DFT results

dissociation of adsorbed MoOI3 into adsorbed MoOI2 and I on Si-precovered Mo(110) (14.3 Si atoms per nm²), slab cell with a surface area of 1.12 nm² by rev-vdW-DF2 (remark: this method missed its lab check on clean surfaces' barriers; the surface itself rearranges) → reverse E_a relative to isolated adsorbed products 0.54 eV
CH3CH2I* dissociation to CH2CH2I* + H* on CH3/Ru(0001) with 5.9 CH3 species/nm², slab cell with a surface area of 1.02 nm² by RPBE//rev-vdW-DF2 (remark: an adsorbed state may be short-lived; the saddle is mainly another motion than the bond's breaking; further bonds break past the saddle; the top lies below the separated reactants or products) → reverse E_a relative to isolated adsorbed products -0.55 eV
the reaction H2* → 2 H* on Rh(111) precovered with 1.3 acac per nm², 1.57 nm² cell, acac: acetylacetonate by r²SCAN+rVV10//rev-vdW-DF2 (remark: the same calculation in rev-vdW-DF2 missed its lab check on clean surfaces' barriers; the slab's lower magnetic state isn't used) → reverse E_a relative to isolated adsorbed products 0.63 eV, E_TS − E(gas-phase reactant) -0.62 eV